With r2SCAN+D3(BJ)-ATM, we obtain for rhombohedral SrZnGe$_{2}$O$_{6}$ in R$\bar{3}$, no. 148 an orientationally averaged effective hole mass (harmonic average) of 2.238 m_e. Calculations on Ta4Ni in I4/m with SevenNet-0 (machine-learned potential) (remark: doubtful: it relaxed to a cell whose proportions differ from the given one's by over 8%) yield a B$_{0}$ of 202 GPa.